According to PBEsol, Nb5Fe4Pd (No. 12) has a ΔEf of -0.13 eV atom⁻¹.
According to r²SCAN+rVV10, Si3As2Se3 (P-1) has a ΔEf of -0.24 eV atom⁻¹.
According to r2SCAN, Y7B (No. 166) has a ΔEf of -0.08 eV atom⁻¹.
According to r2SCAN, PrZn3WN5 (P21) has a ΔEf of -0.53 eV atom⁻¹.